1. 0D Cs3Sb2I9: r2SCAN+rVV10 average on-site force constant of Cs 11 N/m, average on-site force constant of Sb 104 N/m, average on-site force constant of I 40 N/m
2. hexagonal RbGe3TaO9 (P-6c2, no. 188): r²SCAN average on-site force constant of Rb 27 N/m, average on-site force constant of Ge 600 N/m, average on-site force constant of Ta 532 N/m, average on-site force constant of O 285 N/m
3. monoclinic SbAsP2 (Cm, no. 8): r2SCAN+rVV10 average on-site force constant of Sb 133 N/m, average on-site force constant of As 129 N/m, average on-site force constant of P 160 N/m
4. ScIrO4 (P21/c): r²SCAN average on-site force constant of Sc 201 N/m, average on-site force constant of Ir 632 N/m, average on-site force constant of O 221 N/m
5. monoclinic AgMgP2O7 (C2, no. 5): r²SCAN average on-site force constant of Ag 155 N/m, average on-site force constant of Mg 151 N/m, average on-site force constant of P 969 N/m, average on-site force constant of O 357 N/m
6. tetragonal VO2 (I4/m, no. 87): r2SCAN+U average on-site force constant of V 359 N/m, average on-site force constant of O 227 N/m
7. rhombohedral Mg2Cr3VS8 (R-3m, no. 166): r²SCAN average on-site force constant of Mg 113 N/m, average on-site force constant of Cr 186 N/m, average on-site force constant of V 161 N/m, average on-site force constant of S 143 N/m
8. rhombohedral Er4YAl15 (R-3m, no. 166): r²SCAN average on-site force constant of Er 180 N/m, average on-site force constant of Y 169 N/m, average on-site force constant of Al 96 N/m
9. CaBi4O9 (P2/c): r²SCAN average on-site force constant of Ca 112 N/m, average on-site force constant of Bi 296 N/m, average on-site force constant of O 151 N/m
10. orthorhombic K2NiAs2 (Cmcm, no. 63): r2SCAN+rVV10 average on-site force constant of K 31 N/m, average on-site force constant of Ni 125 N/m, average on-site force constant of As 123 N/m
11. LaYO3 (P21/m): r²SCAN average on-site force constant of La 196 N/m, average on-site force constant of Y 295 N/m, average on-site force constant of O 148 N/m
12. tetragonal Ga2GeTe (I-42d, no. 122): r2SCAN+rVV10 average on-site force constant of Ga 126 N/m, average on-site force constant of Ge 179 N/m, average on-site force constant of Te 112 N/m
13. CrB-type ScSi (Cmcm, no. 63): r²SCAN average on-site force constant of Sc 132 N/m, average on-site force constant of Si 153 N/m
14. orthorhombic BaGe2O5 (Cmce, no. 64): r²SCAN average on-site force constant of Ba 119 N/m, average on-site force constant of Ge 472 N/m, average on-site force constant of O 242 N/m
15. tetragonal SrNb4O6 (P4/mmm, no. 123): r²SCAN average on-site force constant of Sr 50 N/m, average on-site force constant of Nb 309 N/m, average on-site force constant of O 190 N/m
16. Rb3TaS4 (Pnma): r2SCAN+rVV10 average on-site force constant of Rb 30 N/m, average on-site force constant of Ta 462 N/m, average on-site force constant of S 127 N/m